At the r²SCAN+SOC level, Sc4HfAl2 (R-3m) shows a formation energy of -0.26 eV/atom.

At the DFT-r2SCAN level, Nb2CrFe3 (P6_3/mmc) (remark: doubtful) shows a density of states within about 0.4 eV of the Fermi level of 0.950 states/eV per atom, a spin polarisation near the Fermi level of -0.14 %, a shear modulus (Hill average) of 87.73 GPa, a Young's modulus (Hill average) of 221.9 GPa, an elastic constant C11 of 283.3 GPa and an elastic constant C12 of 115.3 GPa.

At the PET-OMat-S (machine-learned potential) level, SrCaNi3 (P3m1) shows a bulk modulus of 38 GPa.

At the SevenNet-0 (machine-learned potential) level, a Bi-on-Se substitution (Bi_Se) (next to 1 Ba, 3 Sn and 2 Sr) in BaSrSn2Se4 (P2/m) (1/16 substitution) shows a substitution energy of 1.48 eV.

According to DFT-HSE06, a neutral native Al interstitial (Al_i) in Ag7Al (Fm-3m) (supercell of 32 atoms, under aluminum-rich conditions) (remark: doubtful: it includes the strain energy of another functional's geometry) has a formation energy of 1.87 eV.

According to N12, a neutral native Ti interstitial (Ti_i) in Ti2Pd2InSb (Fdd2) (24-atom supercell, referenced to the pure elements) (remark: doubtful: it includes the strain energy of another functional's geometry) has a formation energy of -0.18 eV.

According to DFT-r2SCAN, the (001) surface of BaInSb (Pnma) (9.9 Å film) has a surface energy of 0.48 J/m2.

According to vdW-DF2, a Ni-on-Cu substitution (Ni_Cu) in CuAu-ordered copper aluminum diselenide (P-4m2) (1/8 substitution) has a net spin moment of the cell of 1 μB and a largest spin moment on one atom of 0.575 μB.

According to DFT-HSE06, Zn2GaPN4 (Pmn2_1) has a volume of 10.6 Å³/atom.

According to DFT-PBEsol, the (110) surface plane of Sc2HfCu (P4/mmm) (slab thickness = 4.4 Å) has a surface energy of 1.33 J/m2.

According to DFT-HSE06, Ni3Ag6InSb (Cm) has a density of states within about 0.4 eV of the Fermi level of 0.315 states/eV per atom.

According to DFT-PBEsol, the (010) surface plane of SrO2 (strontium peroxide) (Immm) (slab thickness = 10.9 Å) has an ionization energy of 3.69 eV.

At the DFT (LDA) level, a neutral Ga vacancy (site 1 of 4) in Ga2Al2As3Sb (Cm) (48-atom cell) (remark: doubtful: the moment doesn't fit the electron count, so bands are partly filled on this k-mesh) shows a net spin moment of the cell of 0.593 μB and a largest spin moment on one atom of 0.071 μB.

According to rVV10, a Cl-on-O substitution (Cl_O) (site 4 of 6) in VO3 (C2/m) (1/24 substitution) has a substitution energy of 2.80 eV.

According to PBEsol+DMFT, a thin film exposing the (001) face of Rh3Ni4 (film thickness ~12 Å, {100}-oriented with respect to the parent cubic axes) has a largest lasting moment of a d shell in the paramagnet of 0.292 μB, a largest instantaneous moment of a d shell of 1.313 μB and a mass enhancement of the quasiparticles of 1.721.

At the vdW-DF2 level, a Hf-on-Zr substitution (Hf_Zr) in ZrTiSe4 (P2/m) (1/4 substitution) shows a density of states within about 0.4 eV of the Fermi level of 0.315 states/eV per atom.

According to PET-OMat-S (machine-learned potential), the (110) surface plane of Ca2Ni3O8 (C2/m) (slab thickness = 10.0 Å) has a surface energy of 0.76 J/m2.

According to DFT (LDA), V4Rh5 (I4/mmm) has a density of states within about 0.2 eV of the Fermi level of 1.222 states/eV per atom.

At the DFT-r2SCAN level, a neutral In vacancy (V_In) (site 3 of 3) in a sheet of In7GaSe8 (32 atoms/cell) (remark: doubtful) shows a net spin moment of the cell of 0.333 μB and a largest spin moment on one atom of 0.049 μB.

According to DFT-PBEsol, Ga substituting for Si in V6RhSi (Pm-3) (1 in 4) has a substitution energy of 0.92 eV.

According to DFT-r2SCAN, the (101) surface plane of Zr4AuGe (P4/mcc) (slab thickness = 8.4 Å) has a work function of 3.63 eV.

According to r²SCAN+SOC, a neutral Sc vacancy (V_Sc) in LaScGa2 (P4/mmm) (32 atoms/cell) has a density of states within about 0.4 eV of the Fermi level of 0.637 states/eV per atom.

At the PBEsol+DMFT level, a nanosheet of VSnSe4 (C2/m) (1L) shows a largest lasting moment of a d shell in the paramagnet of 0.881 μB, a largest instantaneous moment of a d shell of 1.984 μB and a mass enhancement of the quasiparticles of 1.869.

According to TM, a neutral O vacancy (Vac_O) (next to 1 Mo) in TiV2MoO10 (P4) (28 atoms/cell) has a net spin moment of the cell of 1.998 μB.